Calculated properties

r2SCAN gives an As atom occupying a Si lattice site next to a Ga atom occupying a Si lattice site in 4H-SiC (4H polytype, charge 0, on the Si site with 4 C at 1.88 to 1.89 Å and the Si site with 4 C at 1.89 to 1.90 Å) (remark: such values missed their lab check) a C 1s binding energy shift relative to defect-free bulk in the initial-state approximation (single atom 1.2 Å from the defect centre) of 0.36 eV, an initial-state C 1s core-level binding energy shift relative to the pristine crystal, averaged over 2 atoms at 2.5 Å from the defect center (lower value of 2 inequivalent site types at that distance) of -0.51 eV, an average initial-state C 1s core-level shift (CLS, binding-energy scale) from pristine bulk for 2 atoms in the shell 2.5 Å from the defect center, higher in value of the shell's 2 environments of 0.85 eV, a Si 2p binding energy shift relative to defect-free bulk in the initial-state approximation (single atom 2.7 Å from the defect centre) of -0.06 eV, a C 1s binding energy shift relative to defect-free bulk in the initial-state approximation (single atom 3.3 Å from the defect centre) of 0.81 eV and a C 1s binding energy shift relative to defect-free bulk in the initial-state approximation (single atom 3.4 Å from the defect centre) of -0.52 eV. ωB97M-V/SMD//B3LYP-D4 gives NH$_3$-mediated Si–N bond hydrolysis in Si(CH$_3$)$_2$(NH$_2$)–NHSiH$_3$ (SiCN cluster model) in water (3 further explicit waters, etchant at 1 mol/L, associative path) (remark: this method missed its lab check; ωB97M-V's Si-N barriers are far below those from measured etch rates) an electronic part (gas phase) of the Gibbs activation barrier at 25 °C of 138.9 kJ mol⁻¹, a ΔΔG‡_solv (continuum model, 25 °C) of -111.5 kJ mol⁻¹, a zero-point correction to the Gibbs free energy barrier at 25 °C of 7.2 kJ mol⁻¹, a thermal enthalpy component of the free energy barrier at 25 °C of -1.0 kJ mol⁻¹ and an entropy term (-TΔS) of the free energy barrier at 25 °C of 54.3 kJ mol⁻¹. TASK predicts that an O vacancy near the interface of amorphous La2O3 on amorphous HfO2 (4.1 Å into the amorphous HfO2 from interface 2, at a site bonded to 3 Hf) (remark: one site in one model; shallow levels aren't counted; a nearby site is lower; a lower state of another sort isn't counted; a lower structure may be missing) has an equilibrium trap charge state with E$_F$ at E$_v$ of a-La$_2$O$_3$ of 2 e and an equilibrium charge state at E$_F$ = E$_C$ in a-La$_2$O$_3$ of -2 e. G0W0@ωB97X-D3(BJ)//ωB97X-D3(BJ) gives gaseous NbF4(NEtMe) (name: (ethylmethylamido)tetrafluoroniobium) (remark: not checked against measurements) an ionization energy of occupied level 13, counted from the highest, degenerate levels grouped of 16.2 eV, an ionization energy of occupied level 14, counted from the highest, degenerate levels grouped of 16.3 eV, an ionization energy of occupied level 15, counted from the highest, degenerate levels grouped of 16.4 eV, an ionization energy of occupied level 16, counted from the highest, degenerate levels grouped of 16.8 eV, an ionization energy of occupied level 17, counted from the highest, degenerate levels grouped of 17.0 eV and an ionization energy of occupied level 18, counted from the highest, degenerate levels grouped of 17.4 eV. binary-encounter-Bethe (BEB) theory on G0W0 levels//ωB97X-D3(BJ) predicts that gaseous CuCl(C2Me2) (name: (2-butyne)chlorocopper) (remark: not checked against measurements) has a maximum total electron-impact ionization cross section of 16.0 Å² and an electron energy at the ionization cross section maximum of 90 eV. r2SCAN+rVV10//rev-vdW-DF2 predicts that the reaction Hf(cyclo[CCHCHCHCH])CpCl* → HfCpCl* + cyclo[CCHCHCHCH]* on Hf/N-terminated HfN(100) (remark: this method puts whole depositions too far uphill) has a reaction energy E$_{rxn}$, non-interacting separate adsorbates of 0.67 eV. PBEsol gives Si- and Ce-codoped o-HfO$_2$ (Pca2₁), Si at 3.12% and Ce at 3.12% of the cation sublattice (stress-free, one quasi-random Hf30SiCeO64 cell) a one third of the trace of the static dielectric tensor at fixed strain of 23.6, an ε$_{11}$^S (static, a = long axis) of 20.5, an ε$_b$ at fixed strain (static) of 26.0 and a static dielectric constant along the polar c axis at fixed strain of 24.4. r2SCAN predicts that an added fluorine atom in amorphous Ru$_{72}$B$_{28}$ (mean over cells, at the most stable site) (remark: a most stable site has a host atom moved to another place, and a lower one may have been missed; a learned potential made the glass) has a fluorine–host closest-approach distance of 2.15 angstrom and a number of host atoms coordinating F of 5.3. r2SCAN gives a C atom occupying an As lattice site next to a C atom occupying an As lattice site in cubic BAs in F$\bar{4}$3m, cubic (charge 0, Cs symmetry, local vibrational mode: the 9th highest of 12 found about its light atoms, in a phonon gap) (remark: the structure may be metastable in r2SCAN; further local modes may be missing) a fractional contribution to the mode's kinetic energy from the defect carbon atom whose nearest boron neighbour is further away of 0.34, a greater of the fractional contributions to the mode kinetic energy from the 2 B neighbours 1.62 Å away from the C of the defect of 0.13, a lesser of the fractional contributions to the mode kinetic energy from the 2 B neighbours 1.62 Å away from the C of the defect of 0.12, a fraction of the mode's kinetic energy on a B atom 1.63 Å from the defect's C atom of 0.11, a proportion of the vibrational mode's kinetic energy carried by the defect C with the smaller separation from its closest B of 0.07 and a fraction of the mode's kinetic energy on a B atom 1.59 Å from the defect's C atom of 0.06. HSE06 ΔSCF on r2SCAN+rVV10 geometries gives a surface Cl atom (bonded to Ga of the adsorbate; 0.7 Å above the adsorbate-free surface's top heavy atom) beside reacted GaMe3 (split into C2H6ClGa (with Cl from the slab, with no bond to the surface) and CH3 (on Si)) on α-cristobalite SiO2(101) with 4.9 Cl per nm² (coverage 0.61 per nm²) (remark: its lab check passed, but had no case like this; other products may be lower) a Cl 2p3/2 core ionization energy (relative to the vacuum level of the surface with no adsorbate, calibrated using one experimental peak) of 204.10 eV. HSE06 predicts that Ag on In's site in bixbyite In2O3 in Ia-3 (on the In site with 6 O neighbours at a mean 2.19 Å, net spin 1 μB at charge +1 and 0 μB at charge 0, in a metastable form at charge +1) (remark: such barriers missed their lab check, and real ones can be far lower) has a classical barrier for electron capture at charge state +1 (configuration-coordinate diagram) of 0.30 eV and a Marcus electron-capture barrier, q = +1 of 0.46 eV. RPBE on rescaled r2SCAN geometries predicts that a freestanding 2.43-nm-thick (010)-oriented thin film of HfSi$_2$ in Cmcm, orthorhombic (16 atomic layers, both faces Si-terminated and cut 2.10 Å above the next Hf layer) (remark: this method missed its lab check on elements' work functions) has a work function Φ of 5.14 eV.